Simulation summary

Compound, Symmetry, System, Theory, Remark, "Harmonic wavenumber (64-site cell, one k-point) [cm-1]"
diamond cubic Si, Fd-3m, "In on Si's site next to interstitial H, charge 0, C1 but nearly Cs symmetry, local vibrational mode: the highest of 2, mainly a stretch of Si-H", RPBE at r2SCAN's lattice, "rough, as the stretch pulls hard on its neighbours", 2171